DFT results

Formula, Symmetry, System, Theory, Remark, Result
AbC AbC-stacked parallel CdCl2-on-HfSe2 heterobilayer, -, "stacking listed bottom to top, anions in uppercase, layers strained to a common in-plane lattice constant", DFT-LDA, not checked against measurements, distance from the top atomic plane of the lower layer to the bottom atomic plane of the upper layer 2.906 Å; electrostatic potential jump from the vacuum below to the vacuum above 87.2 mV; rigid-layer shear mode frequency 16.1 1/cm; LB mode frequency (rigid-layer approximation) 30.7 1/cm
Ge-I, -, "substitutional aluminum neighboring substitutional antimony, exp. lattice, q = 0, C3v", DFT (PBEsol), -, "average Al–Ge bond length (3 bonds of the defect Al, 64-site supercell, single k-point) 2.422 Å"
NbN, P-6m2, "La migration by the vacancy mechanism, on Nb's site, paired with a vacancy of Nb", PBEsol on r2SCAN geometries, the same calculation in r2SCAN missed its lab check, activation energy for diffusion with a frozen-in vacancy concentration 2.02 eV
m-ZrO2, -, "tantalum replacing zirconium neighboring an oxygen vacancy defect, charge +1, on the O site with 4 Zr at 2.15 to 2.27 Å, atom: Zr with 6 O at 2.05 to 2.25 Å, 2.2 Å from the defect", HSE06 ΔSCF on r2SCAN geometries, "such values missed their lab check, which had only other elements", "E_B(Zr 3d) − E_B(Zr 3d, perfect crystal) -0.76 eV"
"V_O near the SiO2/4H-SiC interface, polar (0001) and (000-1) faces", -, "3.5 Å into the amorphous SiO2 from interface 1, the Si face, (0001), of 4H-SiC against SiO2, total charge 0, reaction: Si-Si + NH3 → Si-NH2 + H-Si", r2SCAN+rVV10 + transition-state theory with a kT/h prefactor, "one path at one site in one model; the bonds that change differ from those named; more than one step, with one saddle converged; not checked against measurements", log10(k_f/s⁻¹) with zero-point energy correction at 125 °C -34.6; log10(k_f/s⁻¹) with zero-point energy correction at 400 °C -15.0; zero-point-corrected log10 of the reverse reaction rate in s⁻¹ at 125 °C -41.0; zero-point-corrected log10 of the reverse reaction rate in s⁻¹ at 400 °C -18.8
zircon (ZrSiO4), -, "aluminum replacing silicon, charge +1, spin 1, about C2 symmetry, nucleus: Zr with 8 O at 2.06 to 2.30 Å, 2.22 Å from the atom with the most spin, mean of 2 alike", PBEsol on HSE06 geometries, "a lower, rearranged state exists; not a gapped ground state in this method; the isotropic part is numerically unsure by about 3 MHz; the isotropic part lacks core polarization", ⁹¹Zr isotropic hyperfine coupling constant 3.06 MHz
interstitial Zn near the a-SiO2/a-InGaZnO4 interface (model 2), -, "3.9 Å into the amorphous SiO2 from interface 2, bonded to 3 O at charge +2, unbonded at charge 0", HSE06 hybrid DFT, one site in one model; one charge is only metastable; not converged with the cell's size; its depth differs with its charge; this method missed its lab check, "+2/0 trap level above the valence band edge of amorphous SiO2 4.71 eV; trap depth below the conduction band of amorphous SiO2, +2/0 transition 2.76 eV"
Si, Fd-3m, "Ru on Si's site at the 30° Shockley partial, Burgers vector 1/6⟨112⟩, line along ⟨110⟩, glide plane (111), core structure: glide set, with its core atoms paired along the line, one defect per 15.4 Å of line", r2SCAN meta-GGA, -, "shortest bond length of Ru at the dislocation core in the 0 charge state 2.28 Å; Löwdin atomic charge of Ru at the dislocation core (defect charge state 0) 0.09 e; distance of the lowest-energy site from the dislocation core centre, charge state 0 0.8 Å; Voronoi excess volume, before segregation, of its most favourable core site at charge 0 1.9 %"
gas-phase conversion of Ga(CH3)2(NH2) to Ga(CH3)(NH2)2 via protonolysis by NH3 with release of CH4, -, -, transition-state theory with Eckart tunneling on PBE0-D3(BJ)//ωB97X-D3(BJ), the same calculation in ωB97M-V missed its lab check on rates, "log10 k at 100 °C (high-pressure limit, k in cm³ molecule⁻¹ s⁻¹) -24.1; log10 k at 200 °C (high-pressure limit, k in cm³ molecule⁻¹ s⁻¹) -22.0; log10 k at 300 °C (high-pressure limit, k in cm³ molecule⁻¹ s⁻¹) -20.4; log10 k at 400 °C (high-pressure limit, k in cm³ molecule⁻¹ s⁻¹) -19.2"
(101) surface of α-cristobalite SiO2 with 4.9 Q³ silanols/nm², -, "band of the Si-O stretch of O bonded to Hf and Si (mixed with the bend of OH bonded to Si; the higher in wavenumber of 2 such; one mode per cell) at the reacting site after the step Hf-O-H* + SiH(NMe2)3 → Hf-O-SiH(NMe2)2* + HNMe2 (earlier: HfCl4 binds at O-H and loses Cl as HCl, then H2O replaces the grafted group's Cl with OH, releasing HCl (three times)), 1.6 nm² surface cell", r2SCAN+rVV10, the product may have lower forms, mean bond length ⟨r⟩ of the stretching bonds 1.604 Å; bond-parallel Cartesian force constant k_∥ between the two bonded atoms 27.0 eV/Å²; relative contribution of the named vibration to the band 34 %
RuSi, Pm-3m, "Br bound to the Si vacancy, Br adjacent to 8 Ru and 6 Si, including the cost of creating the vacancy, HBr as Br source with H2 as by-product, elemental reservoir for the removed Si", PBEsol on rescaled r2SCAN geometries, not checked against measurements, solution energy without ZPE correction 5.25 eV; E_sol incl. r2SCAN ZPE 5.25 eV
hydroxylated anatase TiO2(001) at a terminal OH coverage of 4.7 nm⁻², -, "O atom (in CH3O3S; bonded to S, and to Ti of the surface; one of 2 alike) of the adsorbed product of the step OH* + MeSO3H → O3SMe* + H2O, adsorbed at an areal density of 0.78/nm²", PBEsol ΔSCF on r2SCAN+rVV10 geometries, not checked against measurements; the real surface's full reconstruction is left out; the product may have lower forms, shift in oxygen 1s binding energy from that of oxygen bonded to sulfur in methanesulfonic acid vapor -0.73 eV
amorphous In-Zn-O with In:Zn = 1:5, -, "In atom (with a share of the trapped electrons; neighbours O at 2.13, 2.22, 2.29 and 2.34 Å; nearest metal Zn at 2.55 Å; 1.93 Å from the defect) at an O vacancy with one H 4.0 Å away (charge -1; as H on metal; the missing O was bonded to 4 Zn; the metals nearest to the vacant site are In at 1.9 Å, Zn at 2.0 Å, Zn at 2.0 Å, Zn at 2.0 Å and In at 3.2 Å)", r2SCAN meta-GGA, "not checked against measurements; a learned potential made the glass; it may ionize in a larger cell; metals trap two of the electrons, and in HSE06 such forms are almost never as stable as charge +1; without the cell's charged background, about 0.2 eV higher per unit of positive charge; with the core hole its sign may differ", "In 1s binding energy shift without final-state effects, relative to the In average in the defect-free film 0.12 eV; initial-state indium 1s core-electron binding energy minus that of the same atom without the defect -0.07 eV"
Ni3Si, Pm-3m, "interstitial phosphorus (P_i) diffusion, P displaces a lattice Ni atom and takes its site en route, PH3 and H2 partial pressures of 1 bar each, dilute-solution approximation, compound formation neglected", r2SCAN+rVV10 + harmonic transition-state theory on rescaled r2SCAN geometries and vibrations, "not checked against measurements; the small cell strains the interstitial, raising its energy; the small cell strains the saddle, raising its energy; one saddle of the network is mostly a move of host atoms, with an assumed prefactor; one hop wasn't confirmed by a DFT saddle, so a barrier may be higher", common logarithm of the permeability coefficient in atoms per metre per second at 100 °C -22.8; common logarithm of the permeability coefficient in atoms per metre per second at 400 °C -2.4; common logarithm of the permeability coefficient in atoms per metre per second at 800 °C 7.2
AlF_ads + H_ads → Al_ads + HF_ads on the (111) surface of platinum, -, -, r2SCAN+rVV10//rev-vdW-DF2, "the same calculation in rev-vdW-DF2 missed its lab check; no saddle, and the path may rise further; the top lies below the separated reactants or products", energy of the highest point on the proposed path relative to the reactants adsorbed separately 2.51 eV
reaction Ni(CH2CHCH2)(Cp)* → Ni(Cp)* + CH2CHCH2* on Al/Ni-terminated NiAl(110) precovered with 22.4 Ni per nm², -, supercell area of 0.94 nm², optB88-vdW//rev-vdW-DF2, "the same calculation in rev-vdW-DF2 missed its lab check on clean surfaces' barriers; the surface itself rearranges; the layer rearranges into a higher form than its reference, and a lower one may exist; only an estimate, as no saddle converged; it binds differently on the clean surface; the clean surface's value is doubtful", difference in gas-referenced transition-state energy between the covered and clean surfaces (covered − clean) -3.67 eV